Simulation summary

We ran PBEsol on hexagonal Cs2TiPCl(11-20) surface (P-6m2) (4.3 Å slab) and found that its largest local spin magnetic moment μ_spin is 1.278 μB.
When the (11-20) surface of γ-MoC (P-6m2) (7.2 Å film) is calculated with PBEsol, the N(E) within ~0.2 eV of EF is 0.455 states/eV per atom.
When monoclinic MoReS4 (C2/m) is calculated with PBE+D3(BJ), the cell parameter a is 24.68 Å, the b-axis length is 3.113 Å, the length of lattice vector c is 5.447 Å, the mass density is 6.673 g/cm3, the average nearest-neighbor distance ⟨dNN⟩ is 2.386 Å and the ∠(a, c) of the conventional cell is 102.6 °.
We ran LDA on a Br_S center (site 3 of 3) in trigonal In2Ga2S3Se (P3m1) (on 1 of 12 sublattice sites) (remark: doubtful) and found that its M_tot per cell is 0.085 μB and its largest local spin magnetic moment μ_spin is 0.005 μB.
When a Co_Fe× center (next to 3 Co, 6 Fe, 3 Ni and 2 Pt) in trigonal Fe3CoPtNi (P3m1) (36 atoms/cell) is calculated with LDA, the N(E) within ~0.4 eV of EF is 0.962 states/eV per atom, the near-EF spin polarization is -7.91 % and the largest local spin magnetic moment μ_spin is 2.530 μB.
When cubic CsHgBr3 (Pm-3m) is calculated with PBE+D3(BJ), the ω_max(Γ) of the simulation cell is 161.7 cm⁻¹.
When a nanosheet of BiSb3S3Te3 is calculated with r2SCAN, the cell parameter a is 4.134 Å, the b-axis length is 7.230 Å and the z_max − z_min of the atomic positions is 7.046 Å.
When a Ti_Nb center (site 2 of 3) in hexagonal TaNb5N6 (P-6m2) (x_Ti = 20%) is calculated with optB88-vdW, the N(E) within ~0.4 eV of EF is 0.308 states/eV per atom.
When an In_V center in B2 MnV (on 1 of 16 sublattice sites) is calculated with PBEsol, the cell parameter a is 2.853 Å, the ⟨d⟩ from the doped site to its 8 NNs is 2.572 Å and the relative variation of the volume per atom is 1.835 %.
When Bi substituting for Mo (site 2 of 3) in WMo3Se8 (Pmm2) (1 in 6) is calculated with r2SCAN (remark: doubtful: it includes the strain energy of another functional's geometry), the substitution energy is 5.49 eV.
When the (110) surface of B2 HfCo (Pm-3m) (6.6 Å film) is calculated with PET-OMat-S (machine-learned potential) (remark: not the ground state), the surface energy σ is 1.57 J/m2.
When an In_Sc× center (site 2 of 2) in rhombohedral Sc4InN5 (R-3m) (30 atoms per supercell, pure elements as reference) is calculated with vdW-DF-C09 (remark: doubtful: it includes the strain energy of another functional's geometry), the defect formation enthalpy ΔHf is 5.03 eV.
When a (0001)-oriented film of bismuth (t ≈ 8 Å, outermost Bi atoms replaced with Sn) is calculated with PBE, the vacuum work function is 4.33 eV.
When a nanosheet of monoclinic Mg2CaCl6 (C2/m) (1-layer slab) is calculated with optB88-vdW, the computed Eg^dir is 5.533 eV.
When monoclinic B2NAs (Cm) is calculated with optB88-vdW (remark: doubtful: it includes the strain energy of another functional's geometry), the enthalpy of formation is -0.03 eV per atom.
When A15 V3Ge is calculated with LDA (remark: doubtful: the average over energy may be far from the value at the Fermi level itself, and can even change the other way), the N(E) within ~0.4 eV of EF is 1.146 states/eV per atom.